crystal; case; functional; remark; mean bond length from Pd to ammonia [Å]; number of hydrogen bonds donated to the outer waters; number of hydrogen bonds accepted from the outer waters
[Pd(NH₃)₄]²⁺ in aqueous solution; four-coordinate square planar, total spin 0; B3LYP-D4/C-PCM with 12 explicit outer waters; a structure keeps a stray imaginary mode; 2.061; 6; 0.00